Calculated properties

thermal ALD cycle IrH(PF3)4/purge/HI/purge/H2/purge for Ir growth on Ir(111), doses: 10 Pa for 2 s then 100 Pa for 10 s then 100 Pa for 10 s, with 5 s purges / a mean-field microkinetic model on rev-vdW-DF2 (worse than guessing on published processes) (remark: this model missed its lab check; no growth of Ir; that may be false, as this functional puts deposition too far uphill) / net Ir growth per cycle at 100 °C: 0.00 atoms/nm² / net Ir growth per cycle at 200 °C: 0.019 atoms/nm² / net Ir growth per cycle at 300 °C: 0.016 atoms/nm² / net Ir growth per cycle at 400 °C: 0.025 atoms/nm²
amorphous HfO2 between TiN(001) electrodes with 5.2 more O per nm², Ti atom (bonded to 5 N at 2.04 to 2.13 Å and 1 O at 2.20 Å; bonded to the added O; 2.2 Å into the electrode from the electrode's outer plane) at interstitial O (2.3 Å into the electrode from the electrode's outer plane) in a stack / LAK ΔSCF on r2SCAN geometries (remark: atoms' shifts narrowly missed their lab check; one small model of the interface; the stack has a lower, rebuilt form; includes a wider rearrangement of the stack) / titanium 2p3/2 photoelectron binding energy E_b below the Fermi level, calibrated to one experimental reference line: 455.30 eV / Ti 2p XPS peak shift on the binding-energy scale, measured from the mean position inside the defect-free electrode: 0.37 eV